Computed values

At the r²SCAN level, a Ga atom (bonded to 5 O; 3.59 Å from the defect) at interstitial H (charge +1; as a hydroxyl; nearest metals In at 2.3 Å, In at 2.6 Å, Zn at 2.6 Å, In at 2.6 Å and In at 2.8 Å) in amorphous InGaZnO_x (In/Ga/Zn molar ratio 4/1/1) (remark: such values missed their lab check; a learned potential made the glass) shows a C_Q(⁷¹Ga) of 6.2 MHz and an electric field gradient asymmetry parameter of 0.20.
According to LAK on r²SCAN geometries, a Ga atom (bonded to 5 O; 3.99 Å from the defect) at an O vacancy holding one H (charge -1; as H on metal; the missing O was bonded to 3 In and 1 Zn; nearest metals Zn at 1.7 Å, In at 2.0 Å, In at 2.3 Å, In at 2.3 Å and Zn at 3.0 Å) in glassy InGaZnO4 (remark: such values missed their lab check; a learned potential made the glass; it may ionize in a larger cell; metals trap two of the electrons, and in HSE06 such forms are almost never as stable as charge +1) has a C_Q(⁷¹Ga) of 11.7 MHz.